Computed values

B3LYP-D4/C-PCM run on third transition state in the aqueous cleavage of the Si-O bond of Si(OH)F2-OSiH3 (a cluster model of SiO2) by acid hydrolysis with H3O⁺, 3 further explicit waters, etchant at 1 mol/L, associative path; at this point: H transfer finished: Si–O distance to the leaving group = 1.887 Å, magnitude of the imaginary wavenumber = 426 cm⁻¹
B3LYP-D4/C-PCM run on first transition state (TS1) for OH⁻ attack on Si(OSiH3)2(OCH3)-OSiH3 (a cluster representing SiO2) leading to Si–O bond rupture in water, 3 further explicit waters, etchant at 1 mol/L, associative path; at this point: Si-O forms finished: Si–O distance to the leaving group = 1.632 Å, magnitude of the imaginary wavenumber = 155 cm⁻¹, forming Si–O bond distance = 2.446 Å, angle between the forming bond and the leaving-group bond = 82 °
B3LYP-D4/C-PCM run on first transition state in the aqueous cleavage of the Si-O bond of Si(OH)3-OH by OH⁻, 3 further explicit waters, etchant at 1 mol/L, associative path; at this point: Si-O forms finished: Si–O distance to the leaving group = 1.680 Å, magnitude of the imaginary wavenumber = 216 cm⁻¹, forming Si–O bond distance = 2.330 Å, angle between the forming bond and the leaving-group bond = 175 °
B3LYP-D4/C-PCM run on first transition state in the aqueous cleavage of the Si-O bond of Si(OH)2F-OSi(OH)3 (a cluster model of SiO2) by F⁻ with NH4⁺, 3 further explicit waters, etchant at 1 mol/L, its parts already together, associative path; at this point: Si-F forms finished: Si–O distance to the leaving group = 1.618 Å, magnitude of the imaginary wavenumber = 177 cm⁻¹, forming Si–F bond distance = 2.322 Å, angle between the forming bond and the leaving-group bond = 84 °
B3LYP-D4/C-PCM run on first transition state in the aqueous cleavage of the Si-O bond of Si(OH)3-OZr(OH)3 (a cluster model of a silicate of Zr) by HF with H3O⁺, 3 further explicit waters, etchant at 1 mol/L, its parts already together, associative path; at this point: Si-F forms finished: Si–O distance to the leaving group = 1.634 Å, magnitude of the imaginary wavenumber = 176 cm⁻¹, forming Si–F bond distance = 2.159 Å, angle between the forming bond and the leaving-group bond = 84 °
B3LYP-D4/C-PCM run on second intermediate in Si–O bond cleavage of Si(OSiH3)(OH)2-OSiH3 (SiO2 cluster model) by HF in water, 2 further explicit waters, etchant at 1 mol/L, associative path; at this point: adduct finished: Si–O distance to the leaving group = 1.887 Å, new Si–F bond length = 1.702 Å, angle subtended at the central atom by the added group and the leaving group = 179 °
B3LYP-D4/C-PCM run on the fourth transition state in the aqueous cleavage of the Si-O bond of Si(OH)2F-OSiH3 (a cluster model of SiO2) by water (helped by acetic acid), 3 further explicit waters, etchant at 1 mol/L, associative path; at this point: Si-O breaks finished: Si–O distance to the leaving group = 2.204 Å, magnitude of the imaginary wavenumber = 131 cm⁻¹
ωB97X-D3(BJ) run on protonolysis reaction SiH(CH3)3(g) + CH3OH(g) → SiH(CH3)2(OCH3)(g) + CH4(g) finished: Si-O bond length in the first product (bond formed by the reaction) = 1.65 Å, Mayer's bond order for the new silicon-oxygen bond in the first-listed product = 1.12, Hirshfeld partial charge on the Si atom of the first product = 0.41 e, newly formed H–C bond distance in product 2 = 1.10 Å, Mayer bond order (MBO) of the newly formed H–C bond in the second product = 1.00
ωB97X-D3(BJ) run on CH3C(O)OH + cyclo-(OSiH2OSiH2) → CH3C(O)OSiH2OSiH2OH transition state (gas phase), singlet path; second reactant: a molecular model of a siloxane ring of two Si; surface modeled: silica finished: forming Si–O bond length = 1.82 Å, Mayer's bond order for the nascent silicon-oxygen bond = 0.72
B3LYP-D4/C-PCM run on aqueous SiF3-OSiH3, before any attack on the bond shown by the dash finished: Si–O distance to the leaving group = 1.569 Å
B3LYP-D4/C-PCM run on second intermediate in the aqueous cleavage of the Si-O bond of Si(CH2SiH3)(OH)2-OSiH3 (a cluster model of a low-k film or a silane's monolayer) by HF with H3O⁺, 3 further explicit waters, etchant at 1 mol/L, its parts already together, associative path; at this point: adduct finished: Si–O distance to the leaving group = 1.656 Å, new Si–F bond length = 1.706 Å, angle subtended at the central atom by the added group and the leaving group = 94 °
B3LYP-D4/C-PCM run on first transition state in the aqueous cleavage of the Si-O bond of Si(OSiH3)2F-OSiH3 (a cluster model of SiO2) by water (helped by ethylenediamine), 3 further explicit waters, etchant at 1 mol/L, associative path; at this point: Si-O forms and H transfer finished: Si–O distance to the leaving group = 1.618 Å, magnitude of the imaginary wavenumber = 130 cm⁻¹, forming Si–O bond distance = 2.392 Å, angle between the forming bond and the leaving-group bond = 80 °